According to DFT (r2SCAN), MgTiOs₂ (Cmmm) has a DOS near E_F (about ±0.4 eV) of 0.881 states/eV per atom, a polycrystalline shear modulus in the Voigt-Reuss-Hill approximation of 88.23 GPa, an isotropic Young's modulus in the Voigt–Reuss–Hill (VRH) scheme of 228.7 GPa, a Poisson's ratio (Hill) of 0.296, a polycrystalline longitudinal sound velocity of 4.899 km s⁻¹ and a S-wave velocity of the polycrystalline material of 2.638 km s⁻¹.
At the hybrid DFT (HSE06) level, the (001) surface of LaPtGa2 (Cmcm) (8.6 Å film) shows a work function of 3.83 eV.